With r²SCAN+rVV10, we obtain for the etch step (*O)2SiF2 + H2O(g) → (*O)SiF2(OH) + *OH (H2O breaking the Si-O back bond; once the site has reacted with 1 HF) on amorphous SiO2 with 1.4 free OH per nm² (at the Si that starts bonded to F at 1.58, F at 1.58, O at 1.59 and O at 1.61 Å, whose 1.61 Å bond breaks, 1.45 nm² cell) (remark: not checked against measurements; one patch of a glass that a learned potential made; one site of one small amorphous model; the surface is metastable, as it has a lower form) an energy of adsorption before reaction (negative = favourable) of -0.52 eV and a reaction energy from separated reactants to product of -0.83 eV.
Calculations on the etch step (*Si)2SnCl2 + Cl(g) → (*Si)SnCl3 + *Si• (Cl• breaking the Sn-Si back bond, from the Sn side; once the site has reacted with 1 Cl2; Sn in place of the reacting Si atom) on Cl-terminated Si(100)-(2×1), one Cl per dimer atom (1.18 nm² surface cell) with rev-vdW-DF2//r²SCAN+rVV10 (remark: not checked against measurements; includes the strain of a crowded layer; without the halogen atom's spin-orbit coupling) yield an adsorption energy of the reactant in the initial state, negative when bound of -0.57 eV and a reaction energy from the separated reactants to the product of -1.73 eV.